When wurtzite GaN with In on 16.7% of the cation sites (stress-free, one quasi-random Ga40In8N48 cell) is calculated with DFT (PBEsol) (remark: not checked against measurements), the static dielectric tensor component ε11 = ε22 at constant strain (3 ∥ c) is 10.78 and the κ33 (static, fixed strain) is 11.96.

When (Ga, Y)-codoped w-AlN with Ga on 8.33% and Y on 8.33% of cation sites (cell and ions relaxed to zero stress, single Al40Ga4Y4N48 SQS cell) is calculated with DFT (PBEsol), the static dielectric tensor component ε11 = ε22 at constant strain (3 ∥ c) is 9.18 and the κ33 (static, fixed strain) is 10.86.

When wurtzite Al0.67Sc0.33N containing 8.33 at.% boron relative to total cations ((0001)-oriented film at 0% biaxial strain, single Al28Sc16B4N48 special quasirandom structure) is calculated with DFT (PBEsol) (remark: not checked against measurements), the static dielectric tensor component ε11 = ε22 at constant strain (3 ∥ c) is 10.72 and the κ33 (static, fixed strain) is 18.37.

We ran r2SCAN+rVV10 on wurtzite-type Al0.75Sc0.25N doped with hafnium on 2.08% of the cation sites and carbon on 2.08% of the anion sites (cell and ions relaxed to zero stress, single Al35Sc12HfCN47 SQS cell) and found that its static dielectric tensor component ε11 = ε22 at constant strain (3 ∥ c) is 9.19 and its κ33 (static, fixed strain) is 12.80.

When wurtzite Al0.83Sc0.17N containing 4.17 at.% lutetium relative to total cations (cell and ions relaxed to zero stress, single Al38Sc8Lu2N48 SQS cell) is calculated with HSE06 hybrid DFT, the static dielectric tensor component ε11 = ε22 at constant strain (3 ∥ c) is 8.72 and the κ33 (static, fixed strain) is 11.06.

When wurtzite AlN containing 16.7 at.% indium relative to total cations (cell and ions relaxed to zero stress, single Al40In8N48 SQS cell) is calculated with r2SCAN+rVV10, the static dielectric tensor component ε11 = ε22 at constant strain (3 ∥ c) is 8.40 and the κ33 (static, fixed strain) is 9.78.

When wurtzite-type ZnO (no applied stress or strain) is calculated with DFT-LDA, the static dielectric tensor component ε11 = ε22 at constant strain (3 ∥ c) is 9.38 and the κ33 (static, fixed strain) is 10.11.

When wurtzite Al0.83Sc0.17N containing 4.17 at.% indium relative to total cations (cell and ions relaxed to zero stress, single Al38Sc8In2N48 SQS cell) is calculated with DFT-LDA, the static dielectric tensor component ε11 = ε22 at constant strain (3 ∥ c) is 9.12 and the κ33 (static, fixed strain) is 11.35.